{"formula": "β-Si₃N₄(0001) with Cl and NH coverages of 6.0 and 6.0 nm⁻²", "case": "etch step (*N)2(*NH)SiCl + HCl(g) → (*N)(*NH)SiCl2 + *NH (HCl breaking the Si-N back bond (to *N)), lateral cell size: 1.50 nm²", "xc": "r²SCAN+rVV10", "remark": "the product is barely a minimum", "length of the new Si-Cl bond in the product [Å]": 2.13, "length of the new N-H bond in the product [Å]": 1.00}
{"formula": "am-SiO₂ with 4.1 F per nm² of surface", "case": "etch step (*O)3SiF + Cl(g) → (*O)2SiClF + *O• (Cl• breaking the Si-O back bond, from the Si side), site with one Si atom initially bonded to one F (1.56 Å) and three O (1.61, 1.62, 1.63 Å), 1.45 nm² surface cell", "xc": "r²SCAN+rVV10", "remark": "one patch of a glass that a learned potential made; one site of one small amorphous model; the surface is metastable, as it has a lower form", "length of the new Si-Cl bond in the product [Å]": 2.00}